Simulation summary

HSE06-D3(BJ)//r2SCAN+rVV10 run on α-cristobalite SiO2(101) with 4.9 F per nm², etch step (*O)SiF3 + HF(g) → *OH + SiF4(g) (HF breaking the last Si-O back bond; once the site has reacted with 2 HF), 1.63 nm² cell finished: calculated pre-reaction bandgap of the thin slab with surface states = 8.10 eV, position of the slab's highest filled level prior to reaction, with the vacuum level set to zero = -10.12 eV, lowest unoccupied level of the slab relative to the vacuum level before reaction = -2.02 eV, calculated electronic band gap of the thin slab in the transition structure, with surface states included = 8.06 eV, calculated post-step slab gap (thin slab, incl. surface states, free of gaseous products) = 8.00 eV, vacuum-referenced energy of the slab's highest occupied state after reaction and desorption of any volatile product = -10.08 eV
HSE06-D3(BJ)//r2SCAN+rVV10 run on clean Si(111)-2×2 with adatoms, reaction SiH3Cl(g) → SiH2Cl* + H* (dissociative adsorption; SiH2Cl goes to the Si rest atom and H to the Si adatom) at an adatom and the nearest rest atom (bare Si and bare Si), 1.54 nm² cell (remark: its k-points omit Γ, so the gap may be too wide) finished: calculated pre-reaction bandgap of the thin slab with surface states included = 1.11 eV, ε_HOMO of the starting slab relative to the vacuum level = -5.26 eV, slab LUMO energy relative to vacuum before the reaction step = -4.16 eV, calculated thin-slab band gap with surface states for the activated complex = 1.01 eV, calculated energy gap of the thin slab including surface states with the products bound to the surface = 1.00 eV
HSE06-D3(BJ)//r2SCAN+rVV10 run on a-Si3N4 surface model with 4.3 NH2 sites and 4.3 NH sites per nm², etch step (*N)3Si(NH2) + H2O(g) → (*N)2Si(NH2)(OH) + *NH (H2O breaking the Si-N back bond), at the Si that starts bonded to N at 1.72, N at 1.75, N at 1.77 and N at 1.77 Å, whose 1.77 Å bond breaks, 1.16 nm² cell (remark: its edge-sharing tetrahedra may be unusually reactive; one patch of a glass that a learned potential made; one site of one small amorphous model; the surface is metastable, as it has a lower form) finished: calculated E_gap (thin slab, incl. surface states, products adsorbed) = 4.56 eV